When ceria (Fm-3m, #225) (C1 fluorite lattice, fully relaxed shear along [100] on the (001) plane) is calculated with PBEsol (remark: past the first instability in r2SCAN), the true shear stress (at 49% shear strain) is 16.6 GPa.
When a platinum interstitial defect (Pt$_{\mathrm{i}}$) in As1 Ge1 Se1 (Pnna, #52) is calculated with HSE06 (remark: this charge state isn't settled), the distance from the Pt atom to its nearest neighbour, As (charge +4) is 2.42 Å, the distance from the Pt atom to its nearest neighbour, As (charge +2) is 2.38 Å, the distance from the Pt atom to its nearest neighbour, As (charge +1) is 2.38 Å, the distance from the Pt atom to its nearest neighbour, As (charge 0) is 2.37 Å and the distance from the Pt atom to its nearest neighbour, As (charge -2) is 2.37 Å.
When wurtzite Zn0.67Mg0.33O with Sc on 12.5% of the cation sites and compensating vacancies on 6.25% of the cation sites (stress-free, one quasi-random Zn23Mg16Sc6O48 cell, single domain) is calculated with LDA (remark: the same calculation in r2SCAN+rVV10 missed its lab check; functionals disagree widely), the piezoelectric constant d33,f of a clamped film (along c) is 42.26 pm/V.
We ran rev-vdW-DF2 on CH$_3$OH(ad) → CH$_2$OH(ad) + H(ad) on EtCp/Rh(111) (EtCp precoverage 1.9 × 10¹⁴ cm⁻²) (periodic surface cell of 1.57 square nanometres) (remark: this method missed its lab check on clean surfaces' barriers; it binds differently on the clean surface; the clean surface's cell may differ in width) and found that its energy of the transition state less that on the clean surface, both relative to the gas is 0.29 eV.
When polar orthorhombic (Pca21) Hf0.5Zr0.5O2 with Tb on 12.5% of the cation sites and compensating vacancies on 3.12% of the O sites (stress-free, one quasi-random Hf14Zr14Tb4O62 cell, uniform polarization reversal with oxygen crossing the cation planes, through Pbcm) is calculated with r2SCAN (remark: the same calculation in r2SCAN+rVV10 missed its lab check; real films switch at far lower fields), the intrinsic coercive field from the path's steepest slope (forward) is 21.9 MV/cm and the intrinsic coercive field from the path's steepest slope (backward) is 29.5 MV/cm.
When an In atom (bonded to 5 O; 3.66 Å from the defect) at an O vacancy holding one H (charge -1; as H on metal; the missing O was bonded to 2 In and 1 Ga; nearest metals Ga at 1.9 Å, In at 2.2 Å, In at 2.3 Å, In at 3.0 Å and In at 3.6 Å) in In-Ga-O in the amorphous phase (In:Ga at. ratio 2:1) is calculated with LAK on r²SCAN geometries (remark: such values missed their lab check, which had only other elements; a learned potential made the glass; it may ionize in a larger cell; metals trap two of the electrons, and in HSE06 such forms are almost never as stable as charge +1; includes a lasting rearrangement of the glass), the quadrupole coupling C_Q of ¹¹⁵In is -271 MHz.
When hafnium-site zirconium neighboring a vacant oxygen site (ZrHf–VO) in ferroelectric orthorhombic hafnium oxide (charge +1, spin 1/2, on the O site with 3 Hf at a mean 2.10 Å, about C1 symmetry, nucleus: Hf with 7 O at 2.04 to 2.26 Å, 6.43 Å from the atom with the most spin) is calculated with PBEsol on HSE06 geometries (remark: the electron may be partly the host's own; the isotropic part lacks core polarization), the isotropic ¹⁷⁷Hf hyperfine coupling a is 18.5 MHz and the axial ¹⁷⁷Hf hyperfine coupling b (A∥ = a + 2b) is 0.60 MHz.
We ran rev-vdW-DF2 on cyclo[CCCH$_2$CH$_2$CCHCH$_2$CH$_2$](ads) on Ir(100) (remark: this method missed its lab check) and found that its formation energy (against CH4(g) and H2(g)) is 5.79 eV.
We ran RPBE ΔSCF on r²SCAN+rVV10 geometries on an I atom (bonded to Ti, and to 3 Mo of the surface; one of 2 alike) of intact adsorbed TiI4 on clean (110) surface of molybdenum (adsorption density 0.89 nm⁻²) (remark: its lab check passed, but had no case like this; partly dissociated, with a bond stretched by over 18%; at best metastable, as a reacted form is lower) and found that its core-level I 3d5/2 binding energy (from the Fermi level, calibrated to one measured line) is 620.42 eV.
We ran r2SCAN on a Ga atom (bonded to 6 O; 3.73 Å from the defect) at an O vacancy (charge 0; the missing O was bonded to 1 In and 2 Ga; nearest metals Ga at 1.6 Å, In at 1.7 Å, Ga at 1.9 Å, Ga at 3.0 Å and Ga at 3.4 Å) in amorphous In-Ga oxide (In:Ga = 1:2) (remark: not checked against measurements; a learned potential made the glass; with the core hole its sign may differ) and found that its initial-state Ga 1s binding-energy shift (relative to its element's mean in the defect-free film) is -0.04 eV and its initial-state Ga 1s binding-energy shift (relative to the same atom without the defect) is 0.13 eV.
When gaseous Ga(C8H14NO)(NMe2)2 (C8H14NO has SMILES CC([O-])=CC(C)=NC(C)C) (from the P21/c polymorph, 4 formula units per primitive cell) is calculated with rev-vdW-DF2, the lowest harmonic wavenumber is 30 cm-1.
When a Si atom (bonded to 3 O at 1.65 to 1.67 Å and 1 Si at 2.44 Å; 1.3 Å from the defect's centre; 5.7 Å into the amorphous SiO2 from the interface) at an O vacancy (charge 0; 5.5 Å into the amorphous SiO2 from the interface) in a stack of SiO$_2$/GaN(1-100) is calculated with r²SCAN ΔSCF on HSE06 geometries (remark: atoms' shifts narrowly missed their lab check; one small model of the interface; the frozen core made Si's shifts 12% too large in test molecules), the core-level Si 2p binding-energy shift (relative to the same atom without the defect) is -0.56 eV.
When the reaction La-O + H2 → La-H + H-O of one molecule with one La-O bond in a-LaAlO$_3$ (one bond selected for low product energy, r = 2.22 Å, CN(attacked La) = 6 O, CN(leaving O) = 3 La, angles to the bond at the leaving atom 118° and 127°) is calculated with rev-vdW-DF2 on r²SCAN+rVV10 geometries (remark: the same calculation in r2SCAN+rVV10 missed its lab check on reaction energies; a learned potential made the glass; the search is unsure in glasses with a metal; the attacked bond doesn't fully break), the reaction energy (from the free gas and the empty glass, negative if favourable) is -0.03 eV.
We ran optB88-vdW//rev-vdW-DF2 on the dissociation of adsorbed SiH$_2$I$_2$ into adsorbed SiHI$_2$ and H on the Cl-covered, Si-terminated NbSi$_2$(10-12) surface (9.1 Cl nm⁻²) (periodic surface cell of 1.53 square nanometres) (remark: the same calculation in rev-vdW-DF2 missed its lab check on clean surfaces' barriers; the layer has a lower arrangement that the search missed; the surface itself rearranges; counts from the reactant's rearranged layer; the top may be too high, as its layer is in a higher form than the reactant's; the search may have missed a lower arrangement of the layer; may include a further rebuilding of the surface) and found that its energy of the transition state relative to the gas-phase reactant is 1.33 eV.
We ran a mean-field microkinetic model on rev-vdW-DF2 (worse than guessing on published processes) on thermal ALD of Pt on Pt(111) from Pt(MeCp)(CH3)3, then H2O (doses: 10 Pa for 2 s then 100 Pa for 10 s, with 5 s purges) (remark: this model missed its lab check; the model has no sink for the precursor's carbon, so any that stays limits growth; self-limited growth, with solid C favoured) and found that its net Pt growth per cycle (400 °C) is 0.86 atoms/nm².
We ran ωB97M-V//r²SCAN+rVV10 on the reaction Co(PEt3)2* + 2 Cl* → CoCl2(PEt3)2(g) at the added Co atom (originally bonded to 4 Cl) on CoCl$_2$(10-14) with a single CoCl$_2$ unit added (in-plane supercell area: 1.49 nm2) (remark: not checked against measurements; another spin state is close in energy) and found that its desorption energy of the etch product is 2.16 eV.